| Crystal | Symmetry | Case | Theory | Heat of solution of Sn on Co's site [eV] | Heat of solution of Sn on Co's site at saturation [eV] | Change of volume by one atom of Sn on Co's site [Å³] |
|---|---|---|---|---|---|---|
| Co<sub>2</sub>N | No. 58 | isolated Sn impurity | DFT-r2SCAN | 2.76 | 2.76 | 11.7 |